Q: What does DFT (PBEsol) give for BaMoSb₂ in I4/mmm (remark: doubtful)?
A: The average DOS within approximately ±0.2 eV of the Fermi level is 0.588 states/eV per atom.

Q: What does rSCAN give for FeBi2S4 in Pnma (at 3 GPa) (remark: doubtful)?
A: The calculated energy band gap is 0.52 eV.

Q: What does MACE-MPA-0 (machine-learned potential) give for Au₇Fe in Im3̄m?
A: The ΔHf is 0.14 eV atom⁻¹.

Task: estimate the PBE0 result for antifluorite Li2Te in Fm-3m.
Answer: calculated minimum direct band gap 4.455 eV

Q: What does DFT (PBE) give for ScPb2SbO6 in Imm2 (-0.8% biaxial strain in the (100) plane)?
A: The distance from Sb to its farthest first-shell neighbor is 2.026 Å and the out-of-plane strain ε⊥ for the (100) orientation is 0.491 %.

Q: What does DFT (PBEsol) give for Heusler Co₂FeSi (-0.5% biaxial strain in the (001) plane) (remark: doubtful)?
A: The average DOS within approximately ±0.2 eV of the Fermi level is 0.882 states/eV per atom and the degree of spin polarisation around EF is -57.68 %.

Q: What does MACE-MPA-0 (machine-learned potential) give for PbZrO₃ (lead zirconium oxide) in P4mm (remark: without LO-TO splitting)?
A: The highest optical phonon frequency at Γ is 552 1/cm.

Q: What does DFT (PBEsol) give for MnMoCN in P-6m2?
A: The cell volume per atom is 9.1 Å3/atom.

Q: What does HSE03 give for Al₂PSb in P3m1?
A: The calculated energy band gap is 0.69 eV.

Q: What does PET-OMAD-S (machine-learned potential) give for GeIr₆Si₂ in P6̄?
A: The cell volume per atom is 14.1 Å3/atom.

Q: What does DFT (r2SCAN) give for Sr2TaVO7 in Cmcm?
A: The magnetic moment is 0.00 μ_B/atom.

Q: What does MACE-MPA-0 (machine-learned potential) give for HgO₆Pt₃ in Cmmm (remark: without LO-TO splitting)?
A: The highest optical phonon frequency at Γ is 590 1/cm.